| Formula | Space group | Case | Theory | Remark | Result | measured |
|---|---|---|---|---|---|---|
| Ir₈Li₃Si₈Ta₅Ti₃ | Amm2 | (021) surface plane | DFT-r2SCAN | may be polar | E_surf 2.09 J m-2 | - |
| AlCoY₂ | Pnma | - | DFT-r2SCAN | - | highest magnetic moment on any atom 1.05 μ_B; volume magnetization μ0M 0.00 T; magnitude of the spin polarization at the Fermi level 0.00 %; E(lowest non-FM order) − E(FM) -30 meV per magnetic atom | - |
| ordered Ga₀.₁₂₅Al₀.₈₇₅N | Cm | - | DFT-HSE06 | - | calculated energy band gap 5.24 eV | - |
| Fe₃NiZr₂ | P-43m | (211) surface plane | DFT-r2SCAN | - | E_surf 2.27 J m-2 | - |
| Co₃CuGa₄ | P4/mmm | - | r2SCAN+rVV10 | - | calculated energy band gap 0.00 eV | - |
| Mo₁₅SbW₁₆ | Immm | - | DFT-r2SCAN | - | volumetric mass density 14.70 g/cm³; energy relative to the most stable decomposition products 47 meV atom⁻¹; cohesive energy 6.66 eV/atom; DOS at EF 0.40 per eV per atom | - |
| O₆SrTa₂ | Pnma | start: r²SCAN | GW (G0W0@r2SCAN) | - | calculated energy band gap 5.28 eV | band gap = 4.4 eV (orthorhombic) |
| Ca6Bi2S9 | P-31m | - | r2SCAN+rVV10 | - | incompressibility 58 GPa | - |
| N₃TaTh | Pnma | (100) surface plane | DFT-PBEsol | - | E_surf 1.06 J m-2 | - |
| ClLa₄O₈PSi₂ | P2₁ | - | r2SCAN+rVV10 | - | magnetization M 0.00 Bohr magnetons per atom | - |
| Y3PdCu | R3 | - | revTPSS | - | calculated energy band gap 0.00 eV | - |
| As₄Ga₂SnZn | I-4 | - | r2SCAN+rVV10 | - | calculated energy band gap 0.57 eV | - |